Within r2SCAN meta-GGA, LaCeLuPN5 (Fmmm) is found to have a modulus of rigidity of 109 GPa and a Young's modulus of 272 GPa.

Be₄As₂O (R3̄, #148) was studied in r2SCAN+rVV10, where its V/N equals 15 Å3/atom.